First-principles data

1. amorphous Zr2Al2O7, reaction Zr-O + H2 → Zr-H + H-O of one molecule with one Zr-O bond, at one 2.12 Å bond picked for a low transition state, with the attacked Zr bonded to 6 O, and the leaving O to 2 Al and 1 Zr at angles of 108° and 130° to the bond, at the transition state: r²SCAN+rVV10 (remark: a learned potential made the glass; the attacked bond doesn't fully break) net atomic charge on the attacked Zr (Bader) 2.63 e, Bader charge q(O) of the leaving atom -1.48 e, QTAIM charge of the molecule's attacking H atom -0.54 e, Bader effective charge of the H atom that undergoes transfer 0.50 e